Computed values

According to r²SCAN, amorphous ZrO2 sandwiched between TiN(001) electrodes, with extra oxygen at an areal density of 5.2 atoms/nm² (interface 2) (remark: one small model of the interface; the same calculation in HSE06 failed its lab check) has an E_CBM(oxide) − EF of 1.62 eV.
At the HSE06 level, a stack of monoclinic HfO2(001) between TiN(111) electrodes (interface 2) (remark: one small model of the interface; this method failed its lab check) shows an E_CBM(oxide) − EF of 1.21 eV.
According to PBEsol, a stack of amorphous HfO2 between W(110) electrodes (interface 2) (remark: one small model of the interface; the same calculation in HSE06 failed its lab check) has an E_CBM(oxide) − EF of 0.95 eV.
At the HSE06 level, a W(110)/a-SiO2/W(110) stack with 1.8 additional O atoms per nm² (interface 1) (remark: one small model of the interface; this method failed its lab check) shows an E_CBM(oxide) − EF of 2.82 eV.
According to PBEsol, a Ru(0001)/a-SiO2/Ru(0001) stack with 1.1 additional O atoms per nm² (interface 1) (remark: one small model of the interface; the same calculation in HSE06 failed its lab check) has an E_CBM(oxide) − EF of 2.79 eV.
At the HSE06 level, a Ru/a-HfO2/Ru metal–insulator–metal (MIM) stack with (0001) electrode faces (interface 1) (remark: one small model of the interface; run without spin; this method failed its lab check) shows an E_CBM(oxide) − EF of 2.34 eV.
At the PBEsol level, amorphous HfO2 sandwiched between TaN(001) electrodes, with extra oxygen at an areal density of 4.8 atoms/nm² (interface 1) (remark: one small model of the interface; the same calculation in HSE06 failed its lab check) shows an E_CBM(oxide) − EF of 1.10 eV.
According to PBEsol, a Pt/a-SiO2/Pt metal–insulator–metal (MIM) stack with (111) electrode faces (interface 2) (remark: one small model of the interface; the same calculation in HSE06 failed its lab check) has an E_CBM(oxide) − EF of 3.34 eV.
At the PBEsol level, a W(110)/a-Al2O3/W(110) stack with 6.2 additional O atoms per nm² (interface 1) (remark: one small model of the interface; the same calculation in HSE06 failed its lab check) shows an E_CBM(oxide) − EF of 0.68 eV.
According to HSE06, a stack of orthorhombic Hf0.5Zr0.5O2 between TiN(111) electrodes with 5.6 more O per nm² (interface 1) (remark: one small model of the interface; run without spin; this method failed its lab check) has an E_CBM(oxide) − EF of 0.32 eV.
According to r²SCAN, a stack of monoclinic HfO2(010) between Pt(111) electrodes (interface 1) (remark: one small model of the interface; the same calculation in HSE06 failed its lab check) has an E_CBM(oxide) − EF of 2.26 eV.